First-principles data

- AlN, defect pair of a Sc dopant on an Al site and a Ge dopant on an Al site, charge 0, spin 1/2, about C1 symmetry, nucleus: N with 3 Al at 1.88 to 1.91 Å and 1 Ge at 1.93 Å, 1.93 Å from the atom with the most spin: HSE06 hybrid DFT (remark: this charge is never the stable one) isotropic ¹⁴N hfcc 43.8 MHz, ¹⁴N anisotropic hyperfine constant b (A∥ = a + 2b) 3.47 MHz, C_Q(¹⁴N) 1.71 MHz, nuclear quadrupole coupling asymmetry η 0.25, Voronoi spin population of the atom 0.086 electrons, N_s↑ − N_s↓ in the atom's PAW sphere 0.014 electrons